First-principles data

formula	space group	case	theory	remark	result
Ru6 cluster adsorbed on clean alpha-Al2O3(0001)	-	energetically preferred flat adsorption geometry	r²SCAN+rVV10	the flat form isn't level	smallest Ru-Ru separation within the cluster 2.32 angstrom; nearest-neighbour distance to surface O 2.10 angstrom; qB(cluster) -0.27 e; Hirshfeld-partitioned net spin moment on the supported cluster 7.8 μB; cluster–support adhesion energy, E_adh (gas-phase cluster fixed in the adsorbed geometry as reference, positive for binding) 7.99 eV
a free-standing (001) film of 6 cation layers cut from polar orthorhombic (Pca21) Hf0.5Zr0.5O2	-	polar axis c, Hf and Zr in alternate planes, 1×2 cell, with 3 × (F⁻ added on the positive face and O replaced by F on the negative face) per 53 Å² cell	HSE06 on r²SCAN+rVV10 geometries	not checked against measurements	parent-crystal ΔE vs. bulk monoclinic (P21/c) 67.1 meV per cation
OH-terminated amorphous SiO2 (4.1 OH nm⁻²)	-	band of the N-C stretch of CH3 bonded to N (mixed with the skeletal bend at Hf bonded to three N and O; N-C stretch of CH2 bonded to C and N; the higher in wavenumber of 2 such; 2 modes per cell) at the reacting site before the step O-H* + O-Hf(NEtMe)3* → (O)2Hf(NEtMe)2* + HNEtMe (earlier: Hf(NEtMe)4 binds at O-H and loses NEtMe as HNEtMe), supercell cross-section 1.5 nm²	r²SCAN+rVV10	such values missed their lab check in r2SCAN+rVV10; one small patch, and a learned potential made the glass	intensity-weighted mean harmonic frequency 1130 cm^-1
hafnium monosilicide	Pnma, no. 62	V_Si	PBEsol + dilute-defect thermodynamics	the same calculation in r2SCAN missed its lab check on diffusion in compounds	effective formation energy at 300 °C in the stoichiometric crystal 2.34 eV; apparent defect formation energy at 300 °C, 0.2 at.% excess Hf 0.00 eV; apparent defect formation energy at 300 °C, 0.2 at.% excess Si 3.85 eV
gas-phase reaction Te(OMe)2 + NH3 → Te(NH2)(OMe) + MeOH	-	-	ωB97M-V//PBE0-D3(BJ)	not checked against measurements	reaction enthalpy at 298 K 5.2 kJ mol⁻¹; G(products) − G(reactants) at 298 K and 1 bar -1 kJ mol⁻¹; G(products) − G(reactants) at 500 K and 1 bar -6 kJ mol⁻¹; G(products) − G(reactants) at 700 K and 1 bar -11 kJ mol⁻¹
substrate-free HfO2 film 2 cation layers thick, cut parallel to the (110) plane of the tetragonal P42/nmc crystal	-	hkl in the 3.6 × 3.6 × 5.2 Å cell setting, 2 H2O/26 Å² adsorbed on each face	r²SCAN+rVV10	this method missed its lab check; the bare film was held to its symmetry	energy of adsorption on the initially bare film, per H2O (negative when energetically favoured) -2.782 eV
amorphous In-Zn oxide (In:Zn = 1:3)	-	O atom (neighbours Zn at 1.95 Å (which has 5 O), Zn at 1.96 Å (4 O), Zn at 1.97 Å (5 O), Zn at 1.97 Å (4 O)), defect-free, quenched sample 2, 1 eV broadening, energy scale calibrated to ZnO's measured peak	r²SCAN with a full core hole	not checked against measurements; a learned potential made the glass	oxygen K-edge photoabsorption cross section at peak 1 of 3 0.98 Mb; X-ray absorption cross-section σ at the 2nd of 3 O K-edge peaks 1.00 Mb; σ_abs at the 3rd of 3 O K-edge peaks 0.45 Mb
NiAl(110) (clean surface)	-	reacted SiMe2Cl2 (split into C2H6ClSi (on Al and Ni) and Cl (on Al and Ni)), adsorption density 1.08 nm⁻²	r²SCAN on r²SCAN+rVV10 geometries	other products may be lower	electron work function (EWF) with adsorbate 4.47 eV